Simulation summary

- CsCuBr$_{2}$I in I4/mmm: GAM (remark: doubtful: the cell is unstable against strain in DFT) elastic stiffness constant C$_{11}$ 19.35 GPa, elastic stiffness constant C$_{12}$ 8.44 GPa, elastic stiffness constant C$_{13}$ 4.61 GPa, elastic stiffness constant C$_{33}$ 21.62 GPa, elastic stiffness constant C$_{44}$ -1.02 GPa
- bismuth monotelluride in Fm-3m: MACE-MPA-0 (machine-learned potential) elastic stiffness constant C$_{11}$ 106.1 GPa, elastic stiffness constant C$_{12}$ 12.13 GPa, elastic stiffness constant C$_{44}$ -0.93 GPa
- Hg3PdGa2Al3 in P-62m: DFT-PBEsol elastic stiffness constant C$_{11}$ 91.99 GPa, elastic stiffness constant C$_{12}$ 75.91 GPa, elastic stiffness constant C$_{13}$ 70.43 GPa, elastic stiffness constant C$_{33}$ 71.72 GPa, elastic stiffness constant C$_{44}$ -5.11 GPa
- Pt7Ge in Fm-3m: GFN1-xTB (tight binding) elastic stiffness constant C$_{11}$ 168.3 GPa, elastic stiffness constant C$_{12}$ 153.9 GPa, elastic stiffness constant C$_{44}$ -14.59 GPa
- AlYCu$_{2}$ in Fm-3m, constrained to the AlYAg$_{2}$ lattice: PET-OMAD-S (machine-learned potential) elastic stiffness constant C$_{11}$ 69.45 GPa, elastic stiffness constant C$_{12}$ 37.00 GPa, elastic stiffness constant C$_{44}$ -33.40 GPa
- Ba6SnO8 in Fm-3m: DFT-PBEsol (remark: doubtful: two programs disagree under PBEsol) elastic stiffness constant C$_{11}$ 136.4 GPa
- SrSb$_{2}$O$_{4}$ in R-3m: rev-vdW-DF2 (remark: doubtful: the cell is unstable against strain in DFT) elastic stiffness constant C$_{11}$ 102.7 GPa, elastic stiffness constant C$_{12}$ 94.29 GPa, elastic stiffness constant C$_{13}$ 16.71 GPa, elastic stiffness constant C$_{33}$ 41.44 GPa, elastic stiffness constant C$_{44}$ -6.64 GPa
- NiCu$_{2}$In$_{3}$ in P3m1: SevenNet-l3i5 (machine-learned potential) elastic stiffness constant C$_{11}$ 54.96 GPa, elastic stiffness constant C$_{12}$ 56.77 GPa, elastic stiffness constant C$_{13}$ 70.85 GPa, elastic stiffness constant C$_{33}$ 111.9 GPa, elastic stiffness constant C$_{44}$ -10.98 GPa